First-principles data

BeMnHfSc in F-43m was studied in r2SCAN meta-GGA, where its formation energy from the elements equals 0.06 eV atom⁻¹.